1. zinc-blende GaAs [F-43m], S on As's site, charge +1: HSE06 d(S–Ga) for the 4 closest Ga atoms 2.49 angstrom, force constant k of the S–Ga stretch (4 nearest Ga atoms) 2.0 eV/Å²
2. clean (1̄11)-oriented slab of monoclinic HfO₂, reaction Hf(OCH3)2* + CH3OH(g) → Hf(OCH3)3* + H* (on O) at a top Hf atom (originally bonded to 6 O), 1.31 nm² surface cell: HSE06-D3(BJ)//r2SCAN+rVV10 (remark: not checked against measurements; a state may be metastable) reaction energy ΔE for taking up the ligand -1.02 eV
3. otherwise clean AlN(101̄0) surface, reaction In(CH3)3(g) + NH2* → NH(In(CH3)2)* + CH4(g) (exchange with a surface group; the two bonds swap partners) at a surface Al atom, adjacent N-H group, surface supercell of 1.23 nm²: RPBE//r2SCAN+rVV10 (remark: not checked against measurements; the reference surface relaxed to a lower form; the surface rearranged as it relaxed) energy barrier measured from the adsorbed state 1.67 eV, relative energy of the transition state (zero = separated reactants) 0.77 eV
4. thermal atomic layer deposition of Al₃Ta on the Al-terminated Al₃Ta(110) surface using TaCp(CO)4 followed by Al(CH₃)₃, doses: 10 Pa for 2 s then 100 Pa for 10 s, with 5 s purges: a mean-field microkinetic model on r2SCAN+rVV10//rev-vdW-DF2 (worse than guessing on published processes) (remark: this model missed its lab check; the model has no sink for the precursor's carbon, so any that stays limits growth; the cycles deposit an excess of the co-reactant's metal, with solid C favoured; the co-reactant alone keeps depositing its own metal) net Al GPC at 400 °C 69 atoms/nm², net Ta GPC at 400 °C 0.00 atoms/nm²
5. bare Pt(111) surface, tricarbonyl(2,3-dimethylbutadiene)ruthenium adsorbed, 1.07 nm² supercell: transition-state theory on r2SCAN+rVV10 (remark: its electronic state is in doubt; the adsorbed molecule has a nearly broken bond) Arrhenius parameter E_a of molecular desorption at 250 °C 3.07 eV, log₁₀ of the Arrhenius prefactor for desorption of the intact molecule, in s⁻¹, at 250 °C 20.0, log10 of the rate coefficient for molecular desorption in s⁻¹ at 150 °C -16.6, log10 of the rate coefficient for molecular desorption in s⁻¹ at 250 °C -9.5, log10 of the rate coefficient for molecular desorption in s⁻¹ at 350 °C -4.8, log10 of the rate coefficient for molecular desorption in s⁻¹ at 450 °C -1.4
6. product complex of the gas-phase reaction MoCl5 + Si(OH)(NH2)3 → Mo(OSi(NH2)3)Cl4 + HCl, doublet; second reactant: a molecular model of a silanol on nitride; surface modeled: silicon nitride: ωB97X-D3(BJ) d(H–Cl) for the bond formed by the reaction 1.30 angstrom, H-Cl Mayer bond order (bond formed by the reaction) 0.92
7. near-interface V_O for SiO₂ on the polar c-plane faces of 4H-SiC, 0.9 Å into the amorphous SiO2 from interface 1, the Si face, (0001), of 4H-SiC against SiO2, total charge 0, reaction: Si-Si + H2 → Si-H + H-Si: HISS (remark: one path at one site in one model; may include a change elsewhere in the stack; not checked against measurements) barrier for the forward reaction 1.60 eV, energy of the transition state relative to the final state 2.77 eV, reaction energy, ΔE -1.18 eV
8. interstitial H in amorphous In-Ga oxide (In:Ga = 1:2), mean over sites: r2SCAN (remark: a learned potential made the glass; not checked against measurements) E_a,min (single proton hop to another O, q = +1) 0.73 eV
9. zinc-blende BP, Cr_B center, charge state 0, 3 unpaired spins, defect concentration 1e20 cm⁻³: PBEsol (partly with r2SCAN force constants) + T-matrix and Boltzmann transport (remark: the same calculation in r2SCAN missed its lab check; leaves out scattering by the defect's spin or reorientation; rough, as its electronic state depends on the k-points; sensitive to a small gap between the defect's levels) average rate of phonon scattering by defects at 1.5 THz 18 ns⁻¹, average rate of phonon scattering by defects at 2 THz 1200 ns⁻¹, average rate of phonon scattering by defects at 3 THz 41 ns⁻¹, average rate of phonon scattering by defects at 4 THz 170 ns⁻¹, average rate of phonon scattering by defects at 6 THz 200 ns⁻¹, average rate of phonon scattering by defects at 8 THz 160 ns⁻¹
10. PtSi [Pnma], W_Si center: LAK + defect scattering theory (remark: not checked against measurements; the crystal distorts easily, so it may depend on the cell) direction-averaged residual resistivity per atomic percent in the dilute limit 53.0 μΩ cm per at.%
11. CH₃CC* → CH₂CC* + H* step on ruthenium/silicon-terminated CsCl-type RuSi(110): RPBE//rev-vdW-DF2 (remark: not checked against measurements) reaction energy with each species adsorbed separately 0.55 eV
12. aqueous-phase Si–C scission by HF in the Si(OH)₂F-CH₂SiH₃ cluster model of SiC or SiCO, 1 M etchant, +3 explicit H2O, direct reaction, no adduct formed: B3LYP-D4/C-PCM (remark: this method missed its lab check) Gibbs energy change at 25 °C on going from the structure at the foot of the ωB97M-V barrier to the one at its top 174.1 kJ mol⁻¹
13. gas-phase dissociative ionization e⁻ + RhCp(CO)(py) → RhCp(CO)⁺ + pyridine + 2 e⁻, py: pyridine: PBE0-D3(BJ)//ωB97X-D3(BJ) (remark: not checked against measurements) thermodynamic threshold energy at 0 K 8.28 eV
14. antipolar Pbca-HfO₂ with 12.5% of the host cations replaced by indium and 3.12% of the oxygen sites left vacant to compensate, 0 GPa, Hf₂₈In₄O₆₂ quasirandom supercell, single configuration: r2SCAN+rVV10 average volume per cation 33.21 Å3
15. amorphous indium gallium zinc oxide with an atomic ratio of In:Ga:Zn = 5:1:6, O atom (bonded to 4 In; 3.07 Å from the defect) at interstitial H (charge -1; as a hydroxyl; nearest metals In at 2.2 Å, Zn at 2.4 Å, Zn at 2.5 Å, In at 2.5 Å and In at 2.9 Å): r2SCAN (remark: such values missed their lab check; a learned potential made the glass; metals trap two of the electrons, and in HSE06 such forms are almost never as stable as charge +1; includes a lasting rearrangement of the glass) NQCC C_Q for ¹⁷O 2.25 MHz, quadrupolar asymmetry 0.25
16. Si on Zr's site in a stack of orthorhombic Hf0.5Zr0.5O2 between TiN(111) electrodes with 5.6 more O per nm², 3.2 Å from the electrode's outer plane at interface 2, in the orthorhombic Hf0.5Zr0.5O2, at a site bonded to 6 O, 6.3×10¹³ per cm²: LAK (remark: one site in one model; not checked against measurements) formation energy with the Fermi level aligned to that of the electrode, using Si and hcp Zr as reference states 2.55 eV